DFT results

Within HSE, Cu1 Na1 S1 in P4/nmm is found to have a calculated minimum direct band gap of 1.611 eV.